First-principles data

crystal, space group, case, theory, RPBE adsorption energy of H [eV]
VNiP, P4/nmm, (111) surface, RPBE, -0.64
tetragonal FeTi6Sb (001) surface, P42/mnm, -, RPBE, -0.96